Formula & Case & Theory & Remark & Result \\
\hline
bare Cu(111) & reaction HfCp2Me2 → Hf(C5H5)2Me* + Me* (HfCp2Me2 = bis(cyclopentadienyl)dimethylhafnium) at a full inhibitor layer of 3-hexyne (bound by hexyne → C6H9* + ½ H2; 2.7 per nm²), 1.48 nm² cell, gas at 10 Pa & transition-state theory on r2SCAN+rVV10 & not checked against measurements; a product has no bond to the surface, and might desorb; from a constrained structure, not a true saddle; the inhibitors move aside, over an unknown barrier; the product can fall back, so it assumes a further step that takes 1 s; with estimated vibrations & log₁₀ of the net reaction rate per surface site (s⁻¹) at 150 °C, side reactions ignored -24.4; log₁₀ of the net reaction rate per surface site (s⁻¹) at 250 °C, side reactions ignored -22.5; log₁₀ of the net reaction rate per surface site (s⁻¹) at 350 °C, side reactions ignored -21.1 \\
bare (111) face of iridium & reaction Ru(tmm)(CO)3 → C7H5O3Ru* + H* (by C-H scission; Ru(tmm)(CO)3 = tricarbonyl(trimethylenemethane)ruthenium) at a full inhibitor layer of aniline (bound by aniline → aniline*; 1.3 per nm²), less one molecule per cell,, A = 1.59 nm², P = 10 Pa & transition-state theory on optB88-vdW//r2SCAN+rVV10 & not checked against measurements; assumes that the H is carried off; with estimated vibrations & log₁₀ of the net reaction rate per surface site (s⁻¹) at 150 °C, side reactions ignored 4.2; log₁₀ of the net reaction rate per surface site (s⁻¹) at 250 °C, side reactions ignored 4.2; log₁₀ of the net reaction rate per surface site (s⁻¹) at 350 °C, side reactions ignored 4.1 \\
bare W(110) & reaction Hf(NMe2)4 → C8H23HfN4* + H* (by C-H scission; Hf(NMe2)4 = tetrakis(dimethylamido)hafnium) at a full inhibitor layer of imidazole (bound by imidazole → C3H3N2* + ½ H2; 6.1 per nm²), 1.48 nm² cell, gas at 10 Pa & transition-state theory on optB88-vdW//r2SCAN+rVV10 & not checked against measurements; from a constrained structure, not a true saddle; the final products' energy is unknown; the inhibitors move aside, over an unknown barrier; with estimated vibrations & log₁₀ of the net reaction rate per surface site (s⁻¹) at 150 °C, side reactions ignored -33.8; log₁₀ of the net reaction rate per surface site (s⁻¹) at 250 °C, side reactions ignored -28.7; log₁₀ of the net reaction rate per surface site (s⁻¹) at 350 °C, side reactions ignored -25.1 \\
bare TiN(100) & reaction Ru(cymene)(chd) → Ru(cymene)* + chd* (Ru(cymene)(chd) = (1,3-cyclohexadiene)(p-cymene)ruthenium) at a full inhibitor layer of acetic acid (bound by AcOH → C2H3O2* + ½ H2; 5.6 per nm²), less one molecule per cell,, 1.78 nm² cell, gas at 10 Pa & transition-state theory on rev-vdW-DF2//r2SCAN+rVV10 & not checked against measurements; from a constrained structure, not a true saddle; the final products' energy is unknown; with estimated vibrations & log₁₀ of the net reaction rate per surface site (s⁻¹) at 150 °C, side reactions ignored -58.2; log₁₀ of the net reaction rate per surface site (s⁻¹) at 250 °C, side reactions ignored -47.5; log₁₀ of the net reaction rate per surface site (s⁻¹) at 350 °C, side reactions ignored -40.3 \\
bare Co(0001) & reaction Hf(NEtMe)4 → C12H31HfN4* + H* (by C-H scission; Hf(NEtMe)4 = tetrakis(ethylmethylamido)hafnium), 1.47 nm² cell, gas at 10 Pa & transition-state theory on r2SCAN+rVV10 & this method missed its lab check on sticking probabilities; assumes that the H is carried off; with estimated vibrations & log₁₀ of the net reaction rate per surface site (s⁻¹) at 150 °C, side reactions ignored 4.1; log₁₀ of the net reaction rate per surface site (s⁻¹) at 250 °C, side reactions ignored 4.1; log₁₀ of the net reaction rate per surface site (s⁻¹) at 350 °C, side reactions ignored 4.0; log₁₀ of the net reaction rate per surface site (s⁻¹) at 450 °C, side reactions ignored 4.0 \\
amorphous WO3 with 4.1 OH/nm² (model of the native oxide on W) & reaction O-H* + Si(nPr)(OMe)3 → O-Si(nPr)(OMe)2* + MeOH (Si(nPr)(OMe)3 = trimethoxy(propyl)silane), A = 1.46 nm², P = 10 Pa & transition-state theory on HSE06-D3(BJ)//r2SCAN+rVV10 & r2SCAN+rVV10 missed its lab check on sticking probabilities; a higher saddle may lie on the way; an approximate top, which may be no true saddle; one patch of a glass that a learned potential made; with estimated vibrations & log₁₀ of the net reaction rate per surface site (s⁻¹) at 150 °C, side reactions ignored 0.3; log₁₀ of the net reaction rate per surface site (s⁻¹) at 250 °C, side reactions ignored -0.7; log₁₀ of the net reaction rate per surface site (s⁻¹) at 350 °C, side reactions ignored -1.3; log₁₀ of the net reaction rate per surface site (s⁻¹) at 450 °C, side reactions ignored -1.7 \\
Ge(100)-(2×1), with one H on each dimer atom & reaction Ge-H* + Hf(NMe2)4 → Ge-Hf(NMe2)3* + HNMe2 (Hf(NMe2)4 = tetrakis(dimethylamido)hafnium), 1.28 nm² cell, gas at 10 Pa & transition-state theory on HSE06-D3(BJ)//r2SCAN+rVV10 & r2SCAN+rVV10 missed its lab check on sticking probabilities & log₁₀ of the net reaction rate per surface site (s⁻¹) at 150 °C, side reactions ignored 2.8; log₁₀ of the net reaction rate per surface site (s⁻¹) at 250 °C, side reactions ignored 1.8; log₁₀ of the net reaction rate per surface site (s⁻¹) at 350 °C, side reactions ignored 1.1; log₁₀ of the net reaction rate per surface site (s⁻¹) at 450 °C, side reactions ignored 0.6 \\
bare Ru(0001) & reaction Ru(tmm)(CO)3 → Ru(tmm)(CO)3* (between the inhibitors; Ru(tmm)(CO)3 = tricarbonyl(trimethylenemethane)ruthenium) at a full inhibitor layer of FC6H4NH2 (bound by FC6H4NH2 → C6H5NF* + ½ H2; 2.5 per nm²), less one molecule per cell,, 1.57 nm² cell, gas at 10 Pa & transition-state theory on rev-vdW-DF2//r2SCAN+rVV10 & not checked against measurements; from a constrained structure, not a true saddle; the top may be a constrained point on the way into the layer; with estimated vibrations & log₁₀ of the net reaction rate per surface site (s⁻¹) at 150 °C, side reactions ignored -4.9; log₁₀ of the net reaction rate per surface site (s⁻¹) at 250 °C, side reactions ignored -4.3; log₁₀ of the net reaction rate per surface site (s⁻¹) at 350 °C, side reactions ignored -3.9 \\